Computed values

Crystal & Space group & System & Method & Result & expt. \\
\hline
HfTi$_{2}$N$_{3}$ & #139 & biaxially strained by +2.4% in the (100) plane & DFT (PBEsol) & cell volume per atom 10.5 A^3/atom & - \\
Ta$_{2}$Se & #129 & - & PBE+D3(BJ) & E$_{f}$ -0.46 eV per atom & - \\
WP & #194 & 10 GPa & DFT (PBE) & theoretical VBM–CBM gap 0.00 eV & WP (B31, Pnma) at ambient pressure: band gap 0 eV (a metal, no gap) \\
ZnSbCoO$_{4}$ & #95 & - & PBE+U & highest spin magnetic moment among all atomic sites 2.660 μ_B & - \\